Simulation summary

Q: What does r2SCAN ΔSCF on r2SCAN+rVV10 geometries give for a surface Al atom (bonded to 5 O, and to O of the adsorbate; 1.8 Å below the adsorbate-free surface's top heavy atom) beside intact adsorbed Hf(OMe)4 on amorphous Al$_{2}$O$_{3}$ bearing 7.2 OH groups per square nanometer (coverage 0.90 per nm²) (remark: its lab check passed, but had no case like this; one small patch, and a learned potential made the glass; the surface is metastable, as it has a lower form; partly dissociated, with a bond stretched by over 18%; a bond of the surface opens)?
A: The Al 2p3/2 binding energy shift relative to the substrate peak is 0.54 eV, the initial-state Al 2p3/2 chemical shift referenced to the substrate signal is 0.50 eV and the screening component of the substrate-referenced aluminum 2p3/2 binding-energy shift is 0.04 eV.